Compound; Symmetry; Functional; Re(ε) at 633 nm; Imaginary permittivity ε″ at 633 nm
SnCrRh2; P4/mmm; r2SCAN; -2.3; 21
Ba2MgIn3Ge4; P-4m2; r2SCAN; 8.0; 20